Calculations on the elementary step SiCl2CH3* + * → CH3* + SiCl2* on Ru(0001) with RPBE//rev-vdW-DF2 yield an activation barrier relative to the adsorbed reactant of 0.76 eV.
Calculations on the elementary step CHCHO* + * → HCO* + CH* on Mo(110) with rev-vdW-DF2 (remark: this method missed its lab check) yield an activation barrier relative to the adsorbed reactant of 0.68 eV.